First-principles data

r2SCAN molecular dynamics gives the recoil ejection of H from the surface of OH/NH-terminated β-Si3N4(0001) (6.0 and 6.0 nm⁻², respectively) (individual trajectory of hydrogen recoiling perpendicularly outward from 0.69 Å below the slab's highest atom, initial kinetic energy 5.403 eV, 1 H–N bond to the surface, 0 K, 1.50 nm² cell) a force pulling the H atom back toward the surface at 38.53 fs of 0.02 eV/Å.

r2SCAN molecular dynamics predicts that the recoil ejection of H from the surface of HCl-modified H-Si(110) (originally one H on each top Si, 1.6 HCl/nm² added) (individual trajectory of hydrogen recoiling perpendicularly outward from 1.12 Å below the slab's highest atom, initial kinetic energy 4.086 eV, 1 H–Si bond to the surface, 0 K, 1.25 nm² cell) has a force pulling the H atom back toward the surface at 1.95 fs of 1.27 eV/Å, a force pulling the H atom back toward the surface at 4.07 fs of 2.65 eV/Å, a force pulling the H atom back toward the surface at 6.24 fs of 2.90 eV/Å, a force pulling the H atom back toward the surface at 10.89 fs of 0.91 eV/Å, a force pulling the H atom back toward the surface at 17.52 fs of 0.22 eV/Å and a force pulling the H atom back toward the surface at 27.1 fs of 0.04 eV/Å.